DFT results

Ba2Sr2Tl (space group I4/mmm) by r²SCAN, for the best-conducting or the mean polarisation → Epl of the lowest plasmon mode (best-conducting or average polarization) 7.04 eV
Lu3Al2F15 (space group P-1) by r2SCAN → electronic dielectric constant 2.02, lowest zone-centre optical mode frequency 40 1/cm, frequency of the highest optical mode at the Γ point (LO–TO splitting included) 698 1/cm